Calculations on Ti₄Pd₄Cu₄Ga₂AlIn [I4̄2m] (keeping the Zr₄Pd₄Cu₄Ga₂AlIn lattice) with SOGGA11 yield a calculated band gap of 0.00 eV.
Calculations on Ti₃GaC [Pm3̄m] (under biaxial strain of -1.5% in the (001) plane) with r²SCAN+SOC yield an average volume per atom of 13.9 Å³/atom.
With GGA-PBEsol, we obtain for Ca₂MgNi₄Ga₃ [P4̄m2] an average volume per atom of 16.7 Å³/atom.
With PET-MAD-S 1.6+D3(BJ) (machine-learned potential), we obtain for La₂S₂HF [P6̄m2] a wavenumber of the lowest-lying optical phonon at the Brillouin zone centre (negative if imaginary) of 83.33 1/cm.
Calculations on BaSrAgP [F4̄3m] with PET-MAD-S 1.6 (machine-learned potential) yield an average volume per atom of 29.2 Å³/atom.
With r²SCAN, we obtain for InAl₂N₂Sb [P3m1] a density of states within about 0.2 eV of the Fermi energy of 0.208 states/eV per atom.
With r²SCAN, we obtain for cubic monocalcium silicate perovskite (under biaxial strain of -2.25% in the (001) plane) an elastic strain energy of 13.36 meV atom⁻¹ and a mean in-plane normal stress in the tension-positive convention of -10.41 GPa.
With vdW-DF, we obtain for tetragonal dimolybdenum nitride (strained +2.4% in shear between [110] and [001]) a density of states within about 0.2 eV of the Fermi energy of 0.707 states/eV per atom.